optB88-vdW//rev-vdW-DF2 run on atomic N adsorbed on Rh(111) precovered with 6.0 Cl per nm², 1.01 nm² cell (remark: the same calculation in rev-vdW-DF2 missed its lab check on clean surfaces) finished: formation energy relative to NH3(g) and H2(g) = 0.94 eV, adsorption energy relative to that on the clean surface (positive = destabilized) = 0.57 eV